Computed values

## Ga7N2P5 (space group I-4m2, tetragonal), +2.25% [001] uniaxial strain
DFT-LDA results
computed lowest direct bandgap: 0.251 eV

## C2Cl4N3P (space group Cmcm, orthorhombic), at 2 GPa
HSE06+D3(BJ) results
computed lowest direct bandgap: 4.704 eV

## Cs4KCuO2Se (space group P4/mmm)
evGW0@r2SCAN results
computed lowest direct bandgap: 2.175 eV

## Ba4O2TeSe (space group Amm2, orthorhombic)
DFT-LDA results
computed lowest direct bandgap: 1.419 eV

## He (helium) (space group Fm-3m, cubic), at 4.5 GPa
TM results
computed lowest direct bandgap: 19.36 eV

## Cd6S2Se3Te (space group Cm, monoclinic)
PBE0-1/3 results
computed lowest direct bandgap: 2.451 eV

## C2N4O4Se3 (space group C2/c, monoclinic)
HSE06+D3 results
computed lowest direct bandgap: 2.061 eV

## LaY2Sc3O9 (space group Cm, monoclinic), in the LaY2Lu3O9 lattice
HSE06 hybrid DFT results
computed lowest direct bandgap: 4.842 eV

## HgWO4 (mercuric tungstate) (space group I4_1/a, tetragonal)
HSE06 hybrid DFT results
computed lowest direct bandgap: 3.523 eV

## ordered Hg0.2Mg0.8S (space group I-4, tetragonal)
vdW-DF2 results
computed lowest direct bandgap: 2.359 eV

## In2Si2O7 (indium pyrosilicate) (space group C2/m, monoclinic), -1% [001] uniaxial strain
HSE06@PBE results
computed lowest direct bandgap: 4.694 eV

## C5FeO5 (space group C2/c), -2% biaxial strain in the (001) plane
HSE06+D3 results
computed lowest direct bandgap: 4.943 eV
E_strained − E_unstrained: 1.176 meV per atom
mean in-plane stress (negative in compression): -0.334 GPa

## Kr (space group P63/mmc)
HSE06+D3 results
computed lowest direct bandgap: 8.647 eV
measured: Kr (solid, Fm-3m): band gap 11.61 eV

## Nb2O5 (diniobium pentoxide) (space group P-1, triclinic), at 8 GPa
AK13 results
computed lowest direct bandgap: 2.692 eV
measured: Nb2O5 (orthorhombic, Pbam) at ambient pressure: band gap 3.5 eV

## Mg2ZnHgSe4 (space group Cm), -2% uniaxial strain along [100]
HSE06 hybrid DFT results
computed lowest direct bandgap: 2.045 eV
E_strained − E_unstrained: 2.190 meV per atom
tension-positive uniaxial stress: -1.313 GPa

## SrPbF6 (strontium hexafluoroplumbate(IV)) (space group R-3, rhombohedral), in the SrSnF6 lattice
HSE06 hybrid DFT results
computed lowest direct bandgap: 5.992 eV